DFT-PBEsol predicts that Ag3 Au2 In1 (P-6m2) has a bulk modulus of 118 GPa. PET-MAD-S 1.6 (machine-learned potential) gives Mo1 N1 Si1 W1 (Pmm2) a bulk modulus of 250 GPa. hybrid DFT (HSE06) gives Ag1 Ga2 Ta1 (P4/mmm) a bulk modulus of 143 GPa. DFT-PBEsol predicts that HfVCN (Pmn21) has a bulk modulus of 248 GPa. SevenNet-0 (machine-learned potential) gives BaSr2Sc4O9 (R-3m) a bulk modulus of 119 GPa. DFT-PBEsol predicts that Ca2 Mg1 Ni2 (Immm) has a bulk modulus of 52 GPa. rVV10 gives ordered CaI1.25Cl0.75 (Cm) a bulk modulus of 16 GPa. DFT-PBEsol predicts that Ca2 Cl1 P1 (R-3m) has a bulk modulus of 39 GPa. PET-OMAD-S (machine-learned potential) gives Al1 Au2 Mg1 (P4/mmm) a bulk modulus of 105 GPa. DFT (LDA) gives Sn1 Te2 Zn1 (P3m1) a bulk modulus of 27 GPa. MACE-MPA-0 (machine-learned potential) predicts that Al4 Ga2 Y1 Zn1 (P4/mmm) has a bulk modulus of 72 GPa. DFT-PBEsol gives As2 Ca2 Zn1 (Cmc21) a bulk modulus of 51 GPa. DFT (r2SCAN) predicts that ordered Sr0.5Ca1.5Zn (P4mm) has a bulk modulus of 24 GPa. PET-OMat-S (machine-learned potential) gives Li1 Na1 Se4 Sn1 Zn1 (Pc) a bulk modulus of 29 GPa. DFT-PBEsol gives Co3 Ta1 Ti4 (P4/mmm) a bulk modulus of 185 GPa. MACE-MPA-0 (machine-learned potential) gives Al1 La3 O1 (P4/mmm) a bulk modulus of 56 GPa. MACE-MPA-0+D3(BJ) (machine-learned potential) predicts that GaZn2SbSO5 (P1) has a bulk modulus of 127 GPa. PET-OMAD-S (machine-learned potential) gives HfZr3Ir4As4 (P-43m) a bulk modulus of 148 GPa. PET-MAD-S 1.6 (machine-learned potential) predicts that B2 Ga2 In1 P5 (R3m) has a bulk modulus of 95 GPa. DFT-PBEsol predicts that Ba1 Pb3 S5 Se1 Sr2 (Cm) has a bulk modulus of 53 GPa. MACE-MPA-0+D3(BJ) (machine-learned potential) predicts that La2 Na1 O3 S3 Ta1 (Pc) has a bulk modulus of 67 GPa. PET-OMAD-S (machine-learned potential) gives Be1 Cd2 Hg2 S5 (Imm2) a bulk modulus of 64 GPa. DFT (r2SCAN) gives ordered ScP0.25Sb0.75 (Cmmm) a bulk modulus of 77 GPa. MACE-MPA-0 (machine-learned potential) predicts that Al1 Rh2 Si2 (P-3m1) has a bulk modulus of 184 GPa.